At the r2SCAN meta-GGA level, the Hf-Nb compound HfNb2 (P-62m, hexagonal) shows a formation energy per atom of 0.3 eV/atom.